Calculated properties

Q: What does r²SCAN give for Ti3MoGa2 [No. 164]?
A: The shear elastic modulus is 79 GPa and the Young's modulus (Y) is 202 GPa.

Q: What does r2SCAN+rVV10 give for HgZn2Se2S [No. 36]?
A: The crystal density is 6.19 g/cm³, the formation energy with respect to competing phases is 42 meV atom⁻¹ and the atomisation energy per atom is 2.74 eV per atom.

Q: What does r²SCAN give for La3AuSi3 [No. 12]?
A: The mean atomic volume is 25 Å³/atom.

Q: What does r²SCAN give for Ba3La4O9 [No. 146]?
A: The formation enthalpy is -3.3 eV per atom.

Q: What does r²SCAN give for Ca3C3Cl2 [No. 63]?
A: The single-particle level of the hole polaron measured from the VBM is 0.80 eV and the E_ST(h⁺) is 0.27 eV.

Q: What does r2SCAN+rVV10 give for the (110) surface of Ga2TeS2 [I41md]?
A: The surface energy per unit area is 0.7 J/m2.

Q: What does r²SCAN give for LaMgNi8B2 (10-10) [No. 191] (spin polarization neglected)?
A: The surface energy per unit area is 2.0 J/m2.

Q: What does r2SCAN+rVV10 give for PtSbP [No. 61] (spin polarization neglected)?
A: The crystal density is 9.95 g/cm³ and the atomisation energy per atom is 4.71 eV per atom.

Task: estimate the the study of doping limits (r2SCAN+rVV10, against HSE06's band edges) result for CuInSnS4 [P4122].
Answer: p-type doping limit above the VBM 0.59 eV and n-type Fermi-level limit below E_C 0.10 eV

Q: What does the study of adsorption in HSE06+D4 (starting from r2SCAN+rVV10's structures) give for Cs3P2 (11-1) [No. 15]?
A: The CO adsorption energy (HSE06+D4) is -1.07 eV.

Q: What does r²SCAN give for Li3Pd (111) [No. 225]?
A: The surface energy per unit area is 0.7 J/m2.

Q: What does r²SCAN give for NiAl2 [No. 225]?
A: The crystal density is 4.17 g/cm³, the formation energy with respect to competing phases is 89 meV atom⁻¹, the atomisation energy per atom is 4.39 eV per atom and the N(E_F) is 0.42 per eV per atom.

Task: estimate the r2SCAN+rVV10 result for TiAuAl (10-13) [No. 194].
Answer: surface energy per unit area 1.8 J/m2

Task: estimate the r2SCAN+rVV10 result for ZnAlAsS [R3m].
Answer: mean atomic volume 21 Å³/atom

Q: What does r²SCAN give for BaZnInPb2 [I4mm]?
A: The net spin moment is 0.0 μB per atom.

Q: What does the study of adsorption in HSE06+D4 (starting from r2SCAN's structures) give for the (10-10) surface of Zr5Ge4 [P63/mcm]?
A: The ΔE_O* (HSE06+D4) is -2.633 eV.

Task: estimate the r²SCAN result for Y6RuZn5 [Cmmm].
Answer: mean formation energy of a set of vacancies 1.43 eV

Q: What does r2SCAN, against HSE06's band edges give for a sulfur-site vacancy (V_S) in olivine-type Mg2SnS4?
A: The donor level below the CBM is 2.39 eV and the depth of the deepest CTL from the closest band edge is 0.85 eV.

Q: What does r²SCAN give for interstitial chlorine (Cl_i) in zinc silicate phase IV (remark: with the framework broken)?
A: The binding energy of a single interstitial Cl atom is -2.99 eV.

Q: What does r²SCAN give for Ca3Ni3Cu [No. 63]?
A: The crystal density is 4.47 g/cm³, the formation energy with respect to competing phases is 24 meV atom⁻¹, the atomisation energy per atom is 3.53 eV per atom and the N(E_F) is 0.64 per eV per atom.

Task: estimate the r²SCAN result for Sc2Pd3Ag3 [No. 47].
Answer: formation enthalpy -0.5 eV per atom

Task: estimate the GGA-PBEsol result for HfPtSi (013) [No. 62].
Answer: surface energy per unit area 2.3 J/m2

Task: estimate the r²SCAN result for SrNdCrO4 (107) [No. 107] (remark: may be polar).
Answer: surface energy per unit area 1.6 J/m2

Task: estimate the RPBE result for ScIn (110) [No. 123] (remark: on (110), next to In and Sc).
Answer: RPBE dissociative adsorption energy of H2 (adjacent fragments) 0.27 eV